First-principles data

Q: What does r²SCAN give for Al5 Ir1 La1 Pt1 [No. 44]?
A: The 5d orbital population per Pt atom (occupied states) is 9.0, the mean energy of the filled platinum 5d states measured from the Fermi level is -4.50 eV, the 3p orbital population per Al atom (occupied states) is 2.1 and the mean energy of the filled aluminum 3p states measured from the Fermi level is -3.63 eV.

Task: estimate the r²SCAN result for CaAg5Ga2 [Immm].
Answer: 4d orbital population per Ag atom (occupied states) 9.8, mean energy of the filled silver 4d states measured from the Fermi level -5.02 eV, 4s orbital population per Ga atom (occupied states) 1.5, mean energy of the filled gallium 4s states measured from the Fermi level -6.48 eV, 4p orbital population per Ga atom (occupied states) 2.8 and mean energy of the filled gallium 4p states measured from the Fermi level -2.63 eV

Q: What does r²SCAN give for Mg1 Pt1 Ru1 Sc1 [No. 216]?
A: The 3d orbital population per Sc atom (occupied states) is 1.9, the mean energy of the filled scandium 3d states measured from the Fermi level is -2.40 eV, the 4d orbital population per Ru atom (occupied states) is 7.8, the mean energy of the filled ruthenium 4d states measured from the Fermi level is -1.44 eV, the 5d orbital population per Pt atom (occupied states) is 9.1 and the mean energy of the filled platinum 5d states measured from the Fermi level is -3.57 eV.

Q: What does r²SCAN give for Rh1 Ta2 W1 [No. 123]?
A: The 5d orbital population per Ta atom (occupied states) is 3.9, the mean energy of the filled tantalum 5d states measured from the Fermi level is -3.03 eV, the 5d orbital population per W atom (occupied states) is 5.1, the mean energy of the filled tungsten 5d states measured from the Fermi level is -2.60 eV, the 4d orbital population per Rh atom (occupied states) is 8.2 and the mean energy of the filled rhodium 4d states measured from the Fermi level is -3.56 eV.

Q: What does r²SCAN give for Al1 Ga1 Ni1 Ru1 [No. 47]?
A: The 4p orbital population per Ga atom (occupied states) is 2.2, the mean energy of the filled gallium 4p states measured from the Fermi level is -4.70 eV, the 3p orbital population per Al atom (occupied states) is 2.1 and the mean energy of the filled aluminum 3p states measured from the Fermi level is -4.75 eV.

Task: estimate the r²SCAN result for ScCoGa3 [Pm-3m].
Answer: 3d orbital population per Sc atom (occupied states) 2.1, mean energy of the filled scandium 3d states measured from the Fermi level -2.49 eV, 3d orbital population per Co atom (occupied states) 7.9, mean energy of the filled cobalt 3d states measured from the Fermi level -1.92 eV, 4s orbital population per Ga atom (occupied states) 1.1 and mean energy of the filled gallium 4s states measured from the Fermi level -7.05 eV

Task: estimate the r2SCAN+rVV10 result for C7H12Li2O11S [No. 2].
Answer: 3p orbital population per S atom (occupied states) 1.3 and occupied S 3p band centre relative to the VBM -7.49 eV

Q: What does r2SCAN+rVV10 give for SrPb5Te6 [C2/m]?
A: The 6s orbital population per Pb atom (occupied states) is 2.0, the occupied Pb 6s band centre relative to the VBM is -7.38 eV, the 6p orbital population per Pb atom (occupied states) is 1.8, the 5s orbital population per Te atom (occupied states) is 1.8, the occupied Te 5s band centre relative to the VBM is -10.41 eV and the 5p orbital population per Te atom (occupied states) is 4.6.

Task: estimate the r²SCAN result for Al1 Cu1 Ir1 Sc1 [No. 216].
Answer: 3p orbital population per Al atom (occupied states) 2.5 and mean energy of the filled aluminum 3p states measured from the Fermi level -3.62 eV

Task: estimate the r²SCAN result for Cs3TbF6 [Fm-3m].
Answer: 5p orbital population per Cs atom (occupied states) 5.9, occupied Cs 5p band centre relative to the VBM -5.10 eV, 5d orbital population per Tb atom (occupied states) 1.1, occupied Tb 5d band centre relative to the VBM -1.39 eV, 2p orbital population per F atom (occupied states) 5.7 and occupied F 2p band centre relative to the VBM -0.81 eV

Q: What does r²SCAN give for Ge1 La1 Pd1 [No. 187]?
A: The 5d orbital population per La atom (occupied states) is 2.0, the mean energy of the filled lanthanum 5d states measured from the Fermi level is -2.45 eV, the 4f orbital population per La atom (occupied states) is 0.2, the mean energy of the filled lanthanum 4f states measured from the Fermi level is -1.60 eV, the 4d orbital population per Pd atom (occupied states) is 9.2 and the mean energy of the filled palladium 4d states measured from the Fermi level is -3.19 eV.

Q: What does r²SCAN give for Mg1 Mn1 Ni1 Rh1 [No. 216]?
A: The 3d orbital population per Mn atom (occupied states) is 5.6, the mean energy of the filled manganese 3d states measured from the Fermi level is -2.55 eV, the 3d orbital population per Ni atom (occupied states) is 8.9, the mean energy of the filled nickel 3d states measured from the Fermi level is -1.69 eV, the 4d orbital population per Rh atom (occupied states) is 8.7 and the mean energy of the filled rhodium 4d states measured from the Fermi level is -2.33 eV.

Q: What does r²SCAN give for C1 N1 S2 Sc4 [No. 10]?
A: The 3p orbital population per S atom (occupied states) is 4.8 and the mean energy of the filled sulfur 3p states measured from the Fermi level is -4.87 eV.

Task: estimate the r²SCAN result for Hf1 N8 Ta3 Ti4 [No. 166].
Answer: 2p orbital population per N atom (occupied states) 4.2 and mean energy of the filled nitrogen 2p states measured from the Fermi level -6.16 eV

Q: What does r²SCAN give for FeRhIr4 [Pmmm]?
A: The 3d orbital population per Fe atom (occupied states) is 6.5, the mean energy of the filled iron 3d states measured from the Fermi level is -3.35 eV, the 4d orbital population per Rh atom (occupied states) is 8.2, the mean energy of the filled rhodium 4d states measured from the Fermi level is -3.33 eV, the 5d orbital population per Ir atom (occupied states) is 7.9 and the mean energy of the filled iridium 5d states measured from the Fermi level is -3.84 eV.

Task: estimate the r²SCAN result for K1 O4 Pb1 Rh1 [No. 74].
Answer: 3p orbital population per K atom (occupied states) 5.9, occupied K 3p band centre relative to the VBM -12.43 eV, 6s orbital population per Pb atom (occupied states) 1.3, occupied Pb 6s band centre relative to the VBM -7.14 eV, 6p orbital population per Pb atom (occupied states) 0.9 and occupied Pb 6p band centre relative to the VBM -4.16 eV